DFT results

Crystal & Space group & System & Theory & Result \\
\hline
BeZnS2 & P3m1 & +2% uniaxial strain along [0001], other dimensions held & PBEsol & mean nearest-neighbour (NN) spacing 2.174 Å; minimum distance from Zn to its nearest neighbors 2.283 Å; maximum first-shell Zn–neighbour separation r$_{max}$ 2.331 Å \\
ZnSiN2 & P3m1 & - & GW (G0W0 from PBE) & computed E$_{gap}$ 1.99 eV \\
ScAuGa intermetallic & P6$_{3}$mc & - & PET-OMat-S (machine-learned potential) & modulus of rigidity (Hill average) 39.95 GPa; VRH Young's modulus 105.1 GPa; C11 187.4 GPa; C12 94.97 GPa; C13 63.07 GPa; C33 98.70 GPa \\
gallium nitride (GaN) & - & (11$\bar{2}$0) in-plane biaxial strain of -0.8% & GFN1-xTB (tight binding) & strain-induced change in total energy 1.053 meV per atom; mean in-plane stress σ$_{∥}$ (positive = tensile) -1.640 GPa \\